Calculated properties

Crystal & Theory & Specific resistance [fΩ m²] \\
\hline
S-doped Co Σ5(210) GB (interstitial site 1) & r²SCAN (our DFT code, mesh ang: 32, transmission mesh ang: 130) & 1.322 \\
a (20-21) grain boundary in Ru & r²SCAN (our DFT code, on a learned potential's structure, lead ang: 30, mesh ang: 28, transmission mesh ang: 130) & 0.476 \\
(11$\bar{2}$4) grain boundary in ruthenium doped interstitially with oxygen at position 3 & r²SCAN (CP2K, on a learned potential's structure, transmission mesh ang: 130) & 0.791 \\
Cu Σ5(210) grain boundary (structure 2) with C at interstitial site 1, O at interstitial sites 2 and 3, and C substituted at the loose site & r²SCAN (CP2K, on a learned potential's structure) & 1.982 \\
Σ5(210) copper grain boundary with oxygen segregated to interstitial site 1 in a 2-fold supercell & r²SCAN (CP2K, on a learned potential's structure, mesh ang: 28, transmission mesh ang: 130) & 0.615 \\
a Σ3 twist (110) grain boundary in Cu with its tight atom taken out & r²SCAN (our DFT code, on a learned potential's structure) & 0.14 \\
(10$\bar{1}$1) GB in Ru with S substituting for Ru at the site of large Voronoi volume & LDA (CP2K, on a learned potential's structure) & 0.648 \\
(20$\bar{2}$1) grain boundary in ruthenium doped interstitially with carbon at position 2 & r²SCAN (our DFT code, on a learned potential's structure) & 0.528 \\
Cu Σ11(113) GB + C (interstitial, site 2) & r²SCAN (CP2K, on a learned potential's structure, mesh ang: 27.5, transmission mesh ang: 130) & 0.795 \\
a Σ3(111) grain boundary in Mo & LDA (CP2K, unrelaxed, basis: double-ζ polarised, mesh ang: 28, reach ang: 12, transmission mesh ang: 130) & 0.809 \\
Mo Σ9(114) GB with interstitial S at site 1 and substitutional S at the compressed site & r²SCAN (CP2K, on a learned potential's structure, mesh ang: 28, transmission mesh ang: 130) & 1.274 \\
a Σ3 twist (110) grain boundary in Cu with S in hole 1 & LDA (CP2K, on a learned potential's structure) & 0.523 \\
Σ11(332) tungsten grain boundary co-doped with interstitial phosphorus (site 2) and interstitial oxygen (site 3) & LDA (CP2K, on a learned potential's structure) & 1.667 \\
P-doped Ir Σ5(210) GB (interstitial site 1) & r²SCAN (CP2K, on a learned potential's structure, mesh ang: 28, transmission mesh ang: 130) & 0.636 \\
Σ13(134) GB in Mo with O_i (site 1) + O_i (site 3) & r²SCAN (CP2K, on a learned potential's structure) & 1.214 \\
Σ3(111) GB in Mo with interstitial C at site 1 in a 3× supercell & LDA (CP2K, on a learned potential's structure) & 0.803 \\
Rh Σ9(221) GB + B_i (site 1) + N_i (site 2) + S_i (site 3) & r²SCAN (CP2K, on a learned potential's structure, mesh ang: 28, transmission mesh ang: 130) & 0.787 \\
Σ3(111) GB in Rh with Cl segregated to one large-volume and one small-volume substitutional site per 3-fold supercell & LDA (CP2K, on a learned potential's structure) & 1.297 \\
a Σ13(320) grain boundary in Ir with C in hole 1 & LDA (CP2K, on a learned potential's structure) & 0.446 \\
Ru (10$\bar{1}$2) grain boundary with O at interstitial site 1, substitutional C at the loose site and substitutional S at the tight site & LDA (CP2K, on a learned potential's structure) & 1.066 \\
Σ9(114) tungsten bicrystal with chlorine occupying grain-boundary interstice 1 & r²SCAN (our DFT code, on a learned potential's structure, mesh ang: 28, transmission mesh ang: 130) & 1.863 \\
Σ5(210) grain boundary in copper with carbon occupying interstice 2 and sulfur replacing the host atom at the spacious site & LDA (CP2K, on a learned potential's structure) & 0.81 \\
Ru (31$\bar{4}$0) GB whose interstitial sites 1 and 3 are occupied by S and O solutes respectively & r²SCAN (CP2K, on a learned potential's structure, mesh ang: 28, transmission mesh ang: 130) & 1.006 \\
(11$\bar{2}$3) GB in Ru with interstitial S at site 2 and P substituting for Ru at the compressed site & r²SCAN (CP2K, on a learned potential's structure, mesh ang: 28, transmission mesh ang: 130) & 1.030 \\